Simulation summary

BaSi2P2 (P4_2mc, tetragonal), missing Si atom, site 4e at 0.17 0.5 0.61 / r²SCAN with HSE06 band edges (remark: further charges may be stable) / (2+/+) charge transition level above the VBM: 0.13 eV / (2+/+) charge transition level below the CBM: 1.21 eV / (+/0) charge transition level above the VBM: 0.46 eV / (+/0) charge transition level below the CBM: 0.88 eV / (0/2-) charge transition level above the VBM: 1.18 eV / (0/2-) charge transition level below the CBM: 0.16 eV
Ag2InGaO4 (P-3m1), In vacancy / r²SCAN with HSE06 band edges (remark: further charges may be stable) / (+/2-) charge transition level above the VBM: 0.47 eV / (+/2-) charge transition level below the CBM: 1.28 eV / (2-/3-) charge transition level above the VBM: 1.11 eV / (2-/3-) charge transition level below the CBM: 0.64 eV
ferroelectric orthorhombic hafnium(IV) oxide, complex of Mg at the Hf position and a missing O atom / DFT (r2SCAN) / (0/-) charge transition level above the VBM: 3.67 eV / (-/2-) charge transition level above the VBM: 3.82 eV / (2-/4-) charge transition level above the VBM: 4.88 eV
ilmenite-type CuVO3 (R-3, rhombohedral), native vanadium interstitial / r²SCAN with HSE06 band edges (remark: further charges may be stable) / (2+/+) charge transition level above the VBM: 1.02 eV / (2+/+) charge transition level below the CBM: 0.44 eV / (+/3-) charge transition level above the VBM: 1.18 eV / (+/3-) charge transition level below the CBM: 0.27 eV